First-principles data

Crystal  System  Method  Remark  ¹⁷O C_Q [MHz]
reduced-density amorphous InGaZnO4 (ρ = 5.24 g cm⁻³)  O atom (bonded to 2 In and 1 Zn; 3.76 Å from the defect) at an O vacancy (charge +2; the missing O was bonded to 1 In, 1 Ga and 1 Zn; nearest metals Zn at 2.2 Å, Ga at 3.0 Å, Zn at 3.4 Å, In at 3.4 Å and Zn at 3.4 Å)  LAK on r2SCAN geometries  such values missed their lab check; a learned potential made the glass; the structure isn't a minimum in HSE06; includes a lasting rearrangement of the glass  4.27